DFT results

vacuum-separated ZrO2 (001) slab containing 6 cation layers and constructed from the monoclinic structure (space group P21/c), 2×1 cell, bare, 1 Ta on Zr sites and 1 N on O sites per 54 Å² cell, dopants in the second cation layer
functional: one-shot HSE06 on r2SCAN+rVV10 orbitals and geometries
remark: the same calculation in r2SCAN+rVV10 missed its lab check
segregation energy from the film's middle (negative if favorable): -0.254 eV per Ta

isolated slab with 6 metal-atom layers built from bulk P42/nmc Hf0.5Zr0.5O2 in the (101) orientation, indexed on a 3.6 × 3.6 × 5.2 Å cell, Hf and Zr in alternate planes, bare, doped with 1 Ta for Hf and 1 N for O per 45 Å² cell, dopants in the outermost cation layer
functional: one-shot HSE06 on r2SCAN+rVV10 orbitals and geometries
remark: the same calculation in r2SCAN+rVV10 missed its lab check; the doped film is only metastable; the doped film is only metastable with the dopants in the middle
segregation energy from the film's middle (negative if favorable): -0.503 eV per Ta